DFT results

Within hybrid DFT (HSE06), Ta2SiGe3 (space group Amm2) is found to have a calculated energy gap of 0.00 eV. Experimentally, TaGe1.5Si0.5 (alloy) has a band gap of 0 eV (metallic, no gap).

tetragonal CuBaSeF (space group P4/nmm) was studied in hybrid DFT (HSE06), where its calculated energy gap equals 2.53 eV. In the lab, it shows a band gap of 3.0 eV (P4/nmm, 298 K, bulk, undoped).